crystal & space group & method & result \\
\hline
Nb2RuPt6 & No. 12 & r²SCAN & wavelength of the reflectance dip 600 nm; reflectance R(λ_dip) 59 % \\
KTi2Br8 & P-1 & HSE & calculated bandgap 1.4 eV \\
MnNi3Zn2 & P4/mmm & r²SCAN & formation energy from the elements -0.3 eV per atom \\
RbPtGe2 & No. 63 & r²SCAN & partial DOS of Pt 5d states at EF per eV and Pt atom 0.26; partial DOS of Ge 4s states at EF per eV and Ge atom 0.044; partial DOS of Ge 4p states at EF per eV and Ge atom 0.51 \\
VPO4 & No. 9 & r2SCAN+U & valence band effective density of states Nv at 300 K 1.3e+20 per cm³; ΔE to next VB (same spin) 0.14 eV; magnitude of the VBM offset between spin channels 1.53 eV \\
La2MgCSb & P4/mmm & r²SCAN & free-carrier plasma energy without interband screening 3.48 eV; smallest principal value of unscreened ħω_p 3.11 eV; lowest plasmon frequency 10.90 eV; percentage of solar radiation absorbed by an opaque slab 59 %; visible light transmittance of a 10 nm film 40 %; width of the hyperbolic frequency range 0.00 eV \\
lukechangite-(Ce) (Na3Ce2(CO3)4F) & - & r2SCAN+U & shear modulus 28.8 GPa; Young's modulus (Y) 77.7 GPa; Poisson's ratio ν 0.35; density 4.00 g cm⁻³; incompressibility K 82.8 GPa; universal elastic anisotropy index 2.5 \\
Mn5Sn7 & No. 107 & r²SCAN & V/N 21 Å^3/atom \\